With RPBE//rev-vdW-DF2, we obtain for the elementary step Al(C2H5)I* + * → AlI* + C2H5* on Al-terminated Al3Ti(110) (remark: this method puts whole depositions too far uphill) a reaction energy for separately adsorbed reactants and products of 0.37 eV.